Calculated properties

Within r2SCAN ΔSCF on r2SCAN+rVV10 geometries, a surface Ti atom (bonded to 2 F and 4 O, and to O of the adsorbate; 1.5 Å below the adsorbate-free surface's top heavy atom) beside intact adsorbed EtOH on fluorinated anatase TiO2(101), with 5.2 terminal F and 5.2 bridging F per nm² (adsorbed at an areal density of 0.86/nm²) (remark: its lab check passed, but had no case like this; less sure for a transition metal in a compound) is found to have an initial-state part of the Ti 2p3/2 shift (relative to the substrate's own line) of 0.41 eV.

Within r2SCAN, the V_O–H complex, with one H inside the vacancy, in a-InGaSnZnO (In:Ga:Sn:Zn = 2:1:1:2) (q = +1, H–Ga = 1.59 Å, nearest O at 2.74 Å from H) (remark: a learned potential made the glass; this method's wavenumbers just missed their lab check) is found to have a highest harmonic wavenumber of H of 1735 cm-1 and a Bader charge of H of -0.44 e.

A substitutional Mn dopant in diamond-cubic Ge (Fd-3m) (at the measured lattice, charge -1, spin 2, about Cs symmetry, nucleus: Ge with 4 Ge at 2.42 to 2.46 Å, 4.06 Å from the atom with the most spin, mean of 2 alike) was studied in PBEsol on HSE06 geometries, where its net spin on the atom (in its Voronoi cell) equals 0.019 electrons.

S on the N site adjacent to H in an interstitial position in cubic BN (charge +1, spin 1/2, about Cs symmetry, nucleus: B with 3 N at 1.52 to 1.54 Å and 1 S at 1.78 Å, 2.57 Å from the atom with the most spin) was studied in HSE06 (remark: this charge is never the stable one; in a test radical the isotropic part was over 25% off the all-electron value), where its isotropic ¹¹B hyperfine coupling a equals 17.9 MHz and its axial ¹¹B hyperfine coupling b (A∥ = a + 2b) equals 2.02 MHz.

the reaction CHC* → C2* + H* on Al/Cu-terminated η2-CuAl(001) (axes b < c < a) was studied in harmonic transition-state theory on r2SCAN+rVV10//rev-vdW-DF2 (remark: the same calculation in rev-vdW-DF2 missed its lab check on barriers), where its log10 of the forward rate constant in s⁻¹ (200 °C) equals 4.1, its log10 of the forward rate constant in s⁻¹ (300 °C) equals 5.6, its log10 of the forward rate constant in s⁻¹ (400 °C) equals 6.6 and its log10 of the backward rate constant in s⁻¹ (300 °C, per site at unit coverages) equals 6.8.

Cu on the Ga site adjacent to Sn on the Ga site in ZB GaAs (q = -1) was studied in r2SCAN, where its Bader charge of As (one atom 1.4 Å from the defect's centre) equals -0.56 e, its Bader charge of As (mean over 2 atoms 3.1 Å from the defect's centre) equals -0.59 e, its Bader charge of As (mean over 2 atoms 3.3 Å from the defect's centre) equals -0.67 e, its Bader charge of Ga (mean over 2 atoms 3.5 Å from the defect's centre) equals 0.65 e, its Bader charge of As (one atom 4.1 Å from the defect's centre) equals -0.58 e and its Bader charge of As (one atom 4.4 Å from the defect's centre) equals -0.68 e.

Within r2SCAN, an In atom (bonded to 6 O; 3.72 Å from the defect) at interstitial H (charge -1; as a hydroxyl; nearest metals In at 2.5 Å, In at 2.7 Å, In at 2.8 Å, Ga at 2.8 Å and Ga at 2.9 Å) in amorphous In-Ga-Zn oxide (In:Ga:Zn = 10:1:1) (remark: not checked against measurements; a learned potential made the glass; it may ionize in a larger cell; metals trap two of the electrons, and in HSE06 such forms are almost never as stable as charge +1; without the cell's charged background, about 0.2 eV higher per unit of positive charge; with the core hole its sign may differ) is found to have an initial-state In 1s binding-energy shift (relative to its element's mean in the defect-free film) of -0.72 eV and an initial-state In 1s binding-energy shift (relative to the same atom without the defect) of -0.24 eV.

the reaction CH3CH2OH* → CH2CH2OH* + H* on Mo(110) precovered with 10.7 CO per nm² (1.12 nm² cell) was studied in optB88-vdW//rev-vdW-DF2 (remark: not checked against measurements), where its reaction energy (each species adsorbed separately) equals 0.34 eV.

Interstitial Ni in theta-Al2O3 (C2/m) (in the lowest form on its migration path) was studied in r2SCAN (remark: a rival form or path lies close; the supercell may bias an open shell's anisotropy; not checked against measurements), where its lowest principal value of the elastic dipole (positive if it expands the crystal) (charge +2, Fermi level at the valence band top) equals 1.9 eV, its middle principal value of the elastic dipole (positive if it expands the crystal) (charge +2, Fermi level at the valence band top) equals 15.7 eV and its highest principal value of the elastic dipole (positive if it expands the crystal) (charge +2, Fermi level at the valence band top) equals 29.1 eV.

Ga on the Si site adjacent to O in an interstitial position in 4H-SiC (4H polytype, charge 0, spin 1/2, on the quasi-cubic site of Si, about Cs symmetry, nucleus: Si with 4 C at 1.86 to 1.89 Å, 4.46 Å from the atom with the most spin, mean of 2 alike) was studied in DD-PBE0 on HSE06 geometries, where its net spin on the atom (in its Voronoi cell) equals 0.008 electrons.

Within r2SCAN with HSE06 band edges, Cu on Si's site in HfSiO4 (I41/amd) (remark: this method missed its lab check on levels) is found to have a zero phonon line (electron capture at charge -1) of 4.03 eV, a relaxation energy (electron capture at charge -1) of 0.91 eV, a mean phonon energy (electron capture at charge -1) of 76 meV, a lower bound on the Huang Rhys factor (electron capture at charge -1) of 12.0, a classical barrier to nonradiative capture (electron capture at charge -1) of 2.69 eV and an emission width at 300 K (electron capture at charge -1) of 0.65 eV.

the P6₃mc phase of ZnO with 1.39% of its zinc atoms replaced by arsenic (5.9×10²⁰ cm⁻³) (periodic array of neutral dopants, at the undoped r2SCAN lattice, site symmetry m) was studied in r2SCAN (remark: the same calculation in HSE06 missed its lab check; another form is close in energy, and other methods may prefer it), where its change from spin-orbit coupling in the optical effective mass (undoped host with as many electrons in rigid bands) equals 0.0 %.

ScCp2Cl adsorbed on Al/Sc-terminated Al3Sc(111) precovered with 6.9 CH3 per nm² (supercell area of 2.03 nm²) was studied in RPBE//rev-vdW-DF2 (remark: the same calculation in rev-vdW-DF2 missed its lab check on clean surfaces), where its adsorption energy (negative if bound) equals 0.53 eV.

Within rev-vdW-DF2, out-diffusion of F at Si-terminated C49-TiSi2(021) (axes a < c < b, the most weakly bound atom of an adsorbed layer of 9.8 F atoms/nm² (8 per cell), with the others left on the surface, from its most stable site 2.37 to 4.73 Å deep to that up to 2.37 Å deep) (remark: not checked against measurements; the real surface would probably be partly covered by its own adatoms; a lower minimum on the inner side makes the barrier from there higher; the saddle leads to a state with a displaced host atom; not the effective barrier, as the route passes a lower minimum that would trap the atom) is found to have an energy of the saddle point relative to the starting site (without zero-point energy) of 0.22 eV.

an individual Mg atom on the (10-10) surface of Ru was studied in transition-state theory on r2SCAN+rVV10 with PBEsol's prefactor (remark: this method missed its lab check on barriers; the slab's magnetism may be an artefact), where its rate per path of hopping in the second easiest direction (25 °C) equals 0.055 s⁻¹, its rate per path of hopping in the second easiest direction (100 °C) equals 33 s⁻¹, its rate per path of hopping in the second easiest direction (250 °C) equals 47000 s⁻¹ and its rate per path of hopping in the second easiest direction (400 °C) equals 2.7e+06 s⁻¹.

the reaction WH2Cp2* + O* → WH2(cyclo[CCHCHCHCH])(Cp)* + OH* on W(110) was studied in r2SCAN+rVV10//rev-vdW-DF2 (remark: the same calculation in rev-vdW-DF2 missed its lab check; an adsorbate's ring lies on the surface, and has nearly left its metal), where its activation barrier from the separately adsorbed reactants equals 1.61 eV.

An O atom (bonded to 1 In and 2 Zn; 3.17 Å from the defect) at an O vacancy (charge 0; the missing O was bonded to 2 In and 2 Ga; nearest metals Ga at 1.7 Å, In at 1.9 Å, Ga at 2.6 Å, In at 2.7 Å and Ga at 3.6 Å) in non-crystalline In–Ga–Zn oxide with [In]:[Ga]:[Zn] = 2:3:1 was studied in r2SCAN (remark: such values missed their lab check; a learned potential made the glass), where its quadrupole coupling C_Q of ¹⁷O equals -5.28 MHz and its field-gradient asymmetry η equals 0.87.

Within ωB97X-D3(BJ), the gas-phase reaction SiCl(CH3)3 + HBr → SiBr(CH3)3 + HCl is found to have a reaction entropy at 298 K and 1 bar of -0.9 J/(mol K) and a zero-point contribution to the reaction enthalpy of 0.9 kJ/mol.

Within r2SCAN, an In atom (bonded to 5 O; 3.44 Å from the defect) at interstitial H (charge +1; as a hydroxyl; nearest metals Zn at 2.4 Å, Ga at 2.6 Å, Zn at 2.6 Å, Zn at 2.7 Å and In at 2.8 Å) in amorphous In-Ga-Zn oxide (In:Ga:Zn = 5:1:6) (remark: not checked against measurements; a learned potential made the glass; without the cell's charged background, about 0.2 eV higher per unit of positive charge; with the core hole its sign may differ) is found to have an initial-state In 1s binding-energy shift (relative to its element's mean in the defect-free film) of 0.01 eV and an initial-state In 1s binding-energy shift (relative to the same atom without the defect) of 0.04 eV.

Within LAK on r2SCAN geometries, an H atom (neighbours Ga at 1.60 Å (which has 3 O), In at 2.12 Å (5 O); nearest O at 2.51 and 2.75 Å) at an O vacancy holding one H (charge -1; as H on metal; the missing O was bonded to 1 In, 1 Ga and 1 Zn; nearest metals Ga at 1.7 Å, In at 2.0 Å, Zn at 2.2 Å, Ga at 3.2 Å and Ga at 3.7 Å) in non-crystalline In–Ga–Zn oxide with [In]:[Ga]:[Zn] = 1:4:1 (remark: such values missed their lab check, which had only other elements; a learned potential made the glass; metals trap two of the electrons, and in HSE06 such forms are almost never as stable as charge +1) is found to have a quadrupole coupling C_Q of ²H of 0.080 MHz and a field-gradient asymmetry η of 0.10.

Within HSE06, Be on Ga's site next to C on O's site in beta-Ga2O3 (C2/m) (charge 0, spin 1/2, on the Ga site with 4 O at a mean 1.84 Å and the O site with 3 Ga at a mean 1.87 Å, about C1 symmetry, nucleus: Be with 3 O at 1.61 to 1.67 Å, part of the defect, 2.35 Å from the atom with the most spin) (remark: this charge is never the stable one) is found to have an isotropic ⁹Be hyperfine coupling a of -2.91 MHz, an axial ⁹Be hyperfine coupling b (A∥ = a + 2b) of -1.69 MHz, a quadrupole coupling eQVzz/h of ⁹Be of 1.68 MHz, a field-gradient asymmetry η of 0.19, a net spin on the atom (in its Voronoi cell) of 0.071 electrons and a net s spin on the atom (in its PAW sphere) of 0.002 electrons.

Within PBEsol, the Re cluster of 4 atoms on β-Si3N4(10-10) carrying 4.5 NH2/nm² and 4.5 NH/nm² (lowest-energy isomer identified, without surface reaction) (remark: the same calculation in r2SCAN+rVV10 missed its lab check; may include a change of the surface itself; rests on an intact structure that is metastable against reacting with the surface; the program warned about an electronic state) is found to have an energy to detach one atom as an isolated adatom of 6.31 eV.

an extra Ni atom in silicon-rich hydrogenated amorphous silicon nitride (SiN:H) with 13% H (mean over cells' lowest sites) was studied in PBEsol on r2SCAN geometries (remark: not checked against measurements; the glass is a bond-switching model; inside a band), where its transition level above valence band (+2/+1) equals -0.16 eV.

Within RPBE, Si dangling bond back-bonded to one Ge, one O and one Si near the interface of HfO2/SiO2 on Si0.75Ge0.25(001) pseudomorphically strained to Si (0.6 Å into the Si0.75Ge0.25 from interface 1, the upper (001) face of Si0.75Ge0.25 against SiO2, total charge 0, reaction: Si• + H2 → Si-H + H) (remark: one path at one site in one model; the same calculation in HSE06 missed its lab check) is found to have a reaction energy from separated reactants to separated products of 1.28 eV.

Within PBE0-D3(BJ)//ωB97X-D3(BJ), the gas-phase oxidative addition CuCl + GeH4 → CuH(GeH3)Cl (remark: the same calculation in ωB97M-V missed its lab check on activation energies) is found to have an activation enthalpy at 298 K (from separated reactants, triplet path) of 221.2 kJ/mol.

Within r2SCAN+rVV10 on rev-vdW-DF2 geometries, an ordered monolayer of the carboxylic acid C13H23F3O2 (R-COOH → RCOO* + ½ H2, R = 12,12,12-trifluorododecyl) on clean Ta(110) single-crystal surface (4.35 molecules per square nanometre, with 1 in the computational cell) (remark: not checked against measurements) is found to have a work function of the uncoated surface of 5.01 eV.

A surface Hf atom (bonded to 6 O, and to F of the adsorbate; 1.1 Å below the adsorbate-free surface's top heavy atom) beside intact adsorbed HF on hydroxylated monoclinic HfO2(001), with 7.6 bridging OH per nm² (coverage 0.95 per nm²) was studied in r2SCAN+rVV10 (remark: at best metastable, as a reacted form is lower), where its shortest bond length Hf-O equals 1.98 Å, its longest bond length Hf-O equals 2.25 Å and its bond length Hf-F (to the adsorbate) equals 2.42 Å.

Within ωB97M-V//r2SCAN+rVV10, the reaction OH* + NH3 → NH2* + H2O (surface group's replacement) on hydroxyl-terminated hexagonal La2O3(0001) with a surface OH density of 10.0 nm⁻² (1.20 nm² supercell) (remark: not checked against measurements) is found to have an adsorption energy before reaction (negative if bound) of -0.56 eV and a reaction energy (from the separated reactants to the separated products, at the best site found) of 0.87 eV.

A substitutional S dopant adjacent to a substitutional S dopant in diamond cubic Si (most stable configuration of each charge state) was studied in r2SCAN, where its transition level above valence band (+1/0) equals 0.69 eV, its pressure coefficient of the transition level's height above the valence band (+1/0) equals -11 meV/GPa and its pressure coefficient of the transition level's depth below the conduction band (+1/0) equals -7 meV/GPa.

Ca on the Al site adjacent to Ca on the Al site in wurtzite AlN (charge 0, spin 1, about C1 symmetry, nucleus: N with 2 Al at 1.84 to 1.85 Å and 2 Ca at 2.21 to 2.27 Å, with the most spin) was studied in r2SCAN on HSE06 geometries (remark: in a test radical the isotropic part was over 25% off the all-electron value), where its isotropic ¹⁴N hyperfine coupling a equals 19.5 MHz and its axial ¹⁴N hyperfine coupling b (A∥ = a + 2b) equals 17.3 MHz.

Within PBEsol, an isolated Al adatom on Ti(0001) under 3% biaxial tensile strain (remark: the same calculation in r2SCAN+rVV10 missed its lab check on metal adatoms; the program warned about an electronic state) is found to have an adsorption energy from the free atom (negative if bound) of -3.825 eV.

An O atom (bonded to 3 In and 1 Zn; 2.52 Å from the defect) at interstitial H (charge -1; as H on metal; nearest metals In at 1.8 Å, In at 1.9 Å, In at 2.1 Å, Zn at 3.1 Å and In at 3.4 Å) in amorphous In-Zn oxide (In:Zn = 5:1) was studied in r2SCAN (remark: not checked against measurements; a learned potential made the glass; the structure isn't a minimum in HSE06; usually not the lowest form at this charge; without the cell's charged background, about 0.2 eV higher per unit of positive charge; with the core hole its sign may differ), where its initial-state O 1s binding-energy shift (relative to its element's mean in the defect-free film) equals -0.02 eV and its initial-state O 1s binding-energy shift (relative to the same atom without the defect) equals -0.06 eV.